First-principles data

We ran PBEsol + Landauer transport on C solute at an interstitial site of the Σ27 (1 -4 1)/(-11 -4 5) asymmetric boundary in fcc Rh, 35.4° (site ranked 92 of 129 from the most stable by a learned potential, 1.09 solute atoms per nm²) (remark: the same calculation in r2SCAN missed its lab check on pure metals' clean boundaries) and found that its increase in resistance-area product over the clean boundary is 0.029 fΩ m², its specific resistance (resistance × area) is 0.485 fΩ m², its average electron reflection coefficient, incident from the (1 -4 1) grain is 53.3 %, its average electron reflection coefficient, incident from the (-11 -4 5) grain is 52.9 % and its Landauer conductance per unit cross-sectional area is 1.095 ×10¹⁵ S/m².